crystal & space group & method & computed band-gap energy [eV] \\
\hline
orthorhombic Ni1 W1 & Pmma & HSE06 & 0.00 \\